First-principles data

crystal  theory  remark  activation enthalpy ΔH‡ at 298 K for the singlet pathway from isolated reactants [kJ mol⁻¹]
vapor-phase conversion of Rh(CH₂CHCH₂)₃ to Rh(CH₃N(CH₃)NH)(CH₂CHCH₂)₂ by protonolysis with (CH₃)₂NNH₂ (byproduct CH₃CHCH₂)  PW6B95-D3(BJ)//ωB97X-D3(BJ)  the same calculation in ωB97M-V missed its lab check on activation energies  71.6